With MGGAC, we obtain for Bi3In3S2Se2Te5 (space group Cm) a conduction-band effective mass of 0.92 m_0.

Calculations on Ti2Ge3C5 (space group P3m1) with r2SCAN-L yield a conduction-band effective mass of 1.09 m_0.

Calculations on LaCuO2 (space group P63/mmc) with r2SCAN+D3(BJ)-ATM yield a conduction-band effective mass of 0.84 m_0.

With WC, we obtain for NaHSe (space group C2) a conduction-band effective mass of 0.34 m_0.

With PBEsol, we obtain for CaLiAs (space group P-6m2) (remark: doubtful: the gap is so narrow that the bands may be inverted) a conduction-band effective mass of 0.59 m_0.

With PBEsol, we obtain for Th4N4Cl3F (space group Cm) (remark: doubtful: two programs disagree under PBEsol) a conduction-band effective mass of 0.78 m_0.

Calculations on SrBaSbI (space group R3m) with HSE06 yield a conduction-band effective mass of 0.41 m_0.

Calculations on In4ZnP4S (space group R3m) with r2SCAN+rVV10 yield a conduction-band effective mass of 0.10 m_0.

With AM05, we obtain for LiRbTe (space group P-6m2) a conduction-band effective mass of 0.26 m_0.

With mBEEF, we obtain for K2N3Br (space group P4/mbm) a conduction-band effective mass of 0.80 m_0.

Calculations on Cd2SrK2S4 (space group C2/m) with r2SCAN yield a conduction-band effective mass of 0.31 m_0.

With rVV10, we obtain for Cd2PbRb2Se4 (space group C2/m) a conduction-band effective mass of 0.43 m_0.

Calculations on CdCu2SiS2Te2 (space group C2) with BEEF-vdW yield a conduction-band effective mass of 0.11 m_0.

With PBEsol, we obtain for Na2LiO3 (space group Cm) a conduction-band effective mass of 0.68 m_0.

With r2SCAN, we obtain for LiYSTe (space group R-3m) a conduction-band effective mass of 1.24 m_0.

With optB86b-vdW, we obtain for Ga2Al2Te3Se3 (space group Cm) (remark: doubtful) a conduction-band effective mass of 0.34 m_0.